First-principles data

GaAl3O6 (R-3), (11-20) surface, 7.3 Å film
functional: DFT-PBEsol
ionization potential: 7.3 eV

chalcopyrite CuGaSe2 (I-42d), (110) surface, 5.9 Å film
functional: r2SCAN+D3(BJ)
ionization potential: 5.5 eV

barium orthostannate, slab cut parallel to the (001) plane, approximately 13 Å thick, with Pb on the outermost Ba sites
functional: HSE06@PBE
ionization potential: 6.2 eV

cubic sodium thiophosphate, (001) face, 6.9 Å thick
functional: PBE+D3
ionization potential: 6.1 eV

ordered Mg0.5Zn0.5Cl2, Cu on the Zn site (CuZn) in a sheet, 16.7% Cu doping
functional: HSE06+D3(BJ)
ionization potential: 8.6 eV

MoW3S4Te4, sheet
functional: DFT-r2SCAN
remark: doubtful
ionization potential: 5.9 eV

Y2CSe (R-3m), (11-20) face, 7.4 Å thick
functional: DFT-PBEsol
ionization potential: 3.4 eV

ordered LiBiSe1.5S0.5 (Imm2), (100) face, 14.0 Å thick
functional: DFT (LDA)
ionization potential: 5.0 eV

ordered Hf0.5Zr0.25Ti0.25S2 (P2/m), two-dimensional crystal, 2-layer slab
functional: PBE+D3(BJ)
ionization potential: 6.2 eV

antifluorite magnesium stannide (Fm-3m), (111) face, 3.9 Å thick
functional: DFT (LDA)
ionization potential: 3.9 eV

NbOBrI (C2), two-dimensional crystal, 2-layer slab
functional: PBE+D3(BJ)
ionization potential: 5.5 eV

Bi3SbSeTe5 (Cm), (010) surface, 8.6 Å film
functional: HSE06+D3(BJ)
ionization potential: 5.5 eV

ordered CdS0.5Se0.5 (P3m1), (11-20) face, 10.5 Å thick
functional: LAK
ionization potential: 6.2 eV

SrMgSe2 (P4/mmm), (110) face, 8.9 Å thick
functional: DFT-r2SCAN
ionization potential: 4.7 eV

CuPt-ordered Ga2PAs (R3m), (11-20) surface, 4.0 Å film
functional: HSE06@PBE
ionization potential: 5.4 eV

ordered InP0.5As0.5 (R3m), (11-20) face, 6.4 Å thick
functional: PBE+D3(BJ)
ionization potential: 5.1 eV